H<sub>3</sub>O⁺-assisted cleavage of the Si–O bond by H<sub>3</sub>PO<sub>4</sub> in water for the Si(OH)F<sub>2</sub>-OSiH<sub>3</sub> cluster model of SiO<sub>2</sub> (3 additional explicit water molecules, 1 M preassociated etchant, associative pathway) was studied in ωB97M-V/SMD//B3LYP-D4 (remark: this method missed its lab check), where its electronic energy of the first transition state (Si-O bond formation) relative to the separated reactants equals -36.1 kJ mol⁻¹, its E<sub>el</sub>(TS2, H transfer) − E<sub>el</sub>(separated reactants) equals -17.6 kJ mol⁻¹, its ΔE<sub>el</sub>(separated reactants → adduct IM2) equals -19.7 kJ mol⁻¹ and its electronic energy of the third saddle point (Si-O breaking) relative to the separated-reactant limit equals -13.4 kJ mol⁻¹.